DFT results

We ran RPBE+D3 on Pb substituting for In (next to 3 As and 1 P) in InGaPAs (P3m1) (1 in 8) (remark: doubtful: it includes the strain energy of another functional's geometry) and found that its substitutional energy is 1.13 eV.
We ran r²SCAN on the point defect Cl$_{\mathrm{N}}$ (next to 6 Ti) in Ti$_{3}$CrN$_{4}$ (P4/mmm) (site fraction 1/16) and found that its substitutional energy is 4.18 eV.
We ran PBE on Ga substituting for Zn (site 1 of 2) in MgZnO2 (Ama2) (1 in 8) and found that its substitutional energy is 0.12 eV.
When the point defect Br$_{\mathrm{Se}}$ in Te$_{2}$Se (C2) (site fraction 1/8) is calculated with optB88-vdW, the substitutional energy is -0.22 eV.
We ran PET-OMAD-S (machine-learned potential) on the point defect Hg$_{\mathrm{Al}}$ in In$_{2}$AlAs$_{3}$ (Cm) (site fraction 1/5) and found that its substitutional energy is 1.42 eV.
We ran MACE-MPA-0+D3(BJ) (machine-learned potential) on S substituting for Cl in rock-salt LiCl (Fm-3m) (1 in 27) and found that its substitutional energy is 3.25 eV.
When Ta substituting for Nb (site 2 of 2) in Nb2WMoS8 (Pmm2) (1 in 4) is calculated with r²SCAN (remark: doubtful: it includes the strain energy of another functional's geometry), the substitutional energy is -0.03 eV.
When the point defect B$_{\mathrm{C}}$ in silicon carbide (SiC) (Imm2) ((110)-oriented, in-plane biaxial strain of +2.25%, 1 of 16 sites doped) is calculated with PBE (remark: doubtful), the substitutional energy is 1.91 eV.
When the point defect Ga$_{\mathrm{Si}}$ in silicon-II (site fraction 1/32) is calculated with rVV10 (remark: doubtful: it includes the strain energy of another functional's geometry), the substitutional energy is 0.19 eV.
We ran PBE on the point defect Li$_{\mathrm{Ni}}$ (4-fold site) in nickel gallate (NiGa$_{2}$O$_{4}$) (R3m) (site fraction 1/4) (remark: doubtful) and found that its substitutional energy is -2.90 eV.
When the point defect La$_{\mathrm{Y}}$ in yttrium chromate(V) (YCrO$_{4}$) (I4$_{1}$/a) (site fraction 1/4) is calculated with PBE, the substitutional energy is 0.20 eV.
When Sb substituting for Ta in TiTaNb2N4 (P3m1) (1 in 4) is calculated with PET-MAD-S 1.6 (machine-learned potential), the substitutional energy is 6.42 eV.
When Hf substituting for Sc in Y2ScInN4 (R-3m) (1 in 4) is calculated with PBE (remark: doubtful: it includes the strain energy of another functional's geometry), the substitutional energy is -0.17 eV.
When the point defect Te$_{\mathrm{As}}$ (site 4 of 4) in In$_{2}$Al$_{3}$As$_{4}$Sb (Cm) (site fraction 1/12) is calculated with vdW-DF-cx (remark: doubtful: it includes the strain energy of another functional's geometry), the substitutional energy is 0.85 eV.
We ran PBE on C substituting for N in Ge2SiN4 (I-42d) (1 in 16) and found that its substitutional energy is 2.39 eV.
We ran r²SCAN on a vanadium substitutional on tantalum in TaRu$_{3}$ (Pm$\bar{3}$m) (site fraction 1/8) and found that its substitutional energy is 0.49 eV.